First-principles data

Q: What does r²SCAN give for phenacite-type germanium nitride?
A: The rms vibrational amplitude of germanium along a single axis at T = 298 K is 0.056 Å and the rms vibrational amplitude of nitrogen along a single axis at T = 298 K is 0.073 Å.